Within r2SCAN+rVV10, the reaction MoOCl4 → MoOCl4* (in which the surface's O-H bond parts) on a-HfO$_2$ slab with 6.7 surface OH per nm² (surface cell area 1.19 nm²) (remark: not checked against measurements; one patch of a glass that a learned potential made; other bonds change too) is found to have a reaction energy before product desorption, relative to the separated reactants of -2.23 eV.
Within optB88-vdW//r2SCAN+rVV10, the reaction TiBr4 → TiBr3* + Br* at a full inhibitor layer of butanethiol (bound by BuSH → C4H9S* + ½ H2; 6.1 per nm²) on bare (111) face of copper (surface cell area 1.48 nm²) (remark: not checked against measurements; a product has no bond to the surface, and might desorb; includes a rearrangement of the surface; the inhibitors move aside, over an unknown barrier) is found to have a reaction energy before product desorption, relative to the separated reactants of -0.70 eV.
The reaction WOCl4 → WOCl3* + Cl* at a full inhibitor layer of butanethiol (bound by BuSH → C4H9S* + ½ H2; 5.6 per nm²), less one molecule per cell, on pristine (100) surface of TiN (surface cell area 1.78 nm²) was studied in r2SCAN+rVV10 (remark: not checked against measurements; a product has no bond to the surface, and might desorb; other bonds change too; the inhibitors move aside, over an unknown barrier; the reference layer relaxed to a lower form), where its reaction energy before product desorption, relative to the separated reactants equals -0.73 eV.
Within rev-vdW-DF2//r2SCAN+rVV10, the reaction Ru(tmm)(CO)3 → Ru(tmm)(CO)2* + CO* (Ru(tmm)(CO)3 = tricarbonyl(trimethylenemethane)ruthenium) at a full inhibitor layer of p-toluidine (bound by toluidine → C7H8N* + ½ H2; 1.9 per nm²), less one molecule per cell, on bare Ru(0001) (1.57 nm² cell) (remark: not checked against measurements) is found to have a reaction energy before product desorption, relative to the separated reactants of -3.53 eV.
Within ωB97M-V//r2SCAN+rVV10, the reaction CoCp(CO)2 → Co(C5H5)(CO)* + CO (CoCp(CO)2 = dicarbonyl(cyclopentadienyl)cobalt) at a full inhibitor layer of acetic acid (bound by AcOH + OH* → C2H3O2* + H2O; 0.7 per nm²) on methylated a-SiO$_2$ slab modeling SiOCH, bearing 2.8 Si-CH$_3$ groups and 1.4 OH groups per nm² (surface cell area 1.45 nm²) (remark: not checked against measurements; one patch of a glass that a learned potential made; the slab may have a lower form) is found to have a reaction energy before product desorption, relative to the separated reactants of 0.72 eV and an overall reaction energy, separated reactants to separated products of 0.97 eV.